At the r2SCAN+rVV10 level, Y2P4O13 in C222_1, orthorhombic shows a net spin moment of 0.00 μB per atom. At the DFT-r2SCAN level, PbCu3O6 in C2/m (remark: the magnetic order is undecided) shows a net spin moment of 0.00 μB per atom. According to r2SCAN+U+rVV10, NiSc4O8 in Cmmm, orthorhombic has a net spin moment of 0.00 μB per atom. At the DFT-r2SCAN level, MgZr2N3 in Pnma shows a net spin moment of 0.00 μB per atom. At the r2SCAN+rVV10 level, TlY3Te2 in Immm, orthorhombic shows a net spin moment of 0.00 μB per atom. According to DFT-r2SCAN, SrCdGeS4 in Ama2 has a net spin moment of 0.00 μB per atom. According to DFT-r2SCAN, K8Li8Pb7AlF48 in P312, trigonal (remark: the magnetic order is undecided) has a net spin moment of 0.01 μB per atom. According to DFT-r2SCAN, Ti5As3 in Pnma, orthorhombic has a net spin moment of 0.00 μB per atom.